At the SCAN level, Zr₂Ir (I4/mcm) shows a density of states within about 0.4 eV of the Fermi energy of 0.985 states/eV per atom.